Within r2SCAN+rVV10 with HSE06 band edges, Pt (111) on top of LiYF₄ (101) is found to have a Φ_Bn of 5.24 eV.